Simulation summary

Task: estimate the r2SCAN+U result for RbTlUCl6 (P-31c, No. 163).
Answer: U 5f orbital occupancy per atom 2.7, band center ε_5f − E_VBM of occupied U states -0.82 eV, Cl 3p orbital occupancy per atom 5.4 and band center ε_3p − E_VBM of occupied Cl states -2.44 eV